First-principles data

DFT (r2SCAN) run on interstitial C at an asymmetric Σ75 (3 4̄ 0)/(2 1̄1 10) GB in fcc Rh, 52.2°, site ranked 73 of 141 by stability with a machine-learned interatomic potential (1 = most stable), 0.92 solute atoms/nm² finished: shortest C-Rh distance = 1.99 Å, Bader charge of the C solute = -0.59 e, Voronoi volume of the C solute = 8.3 Å³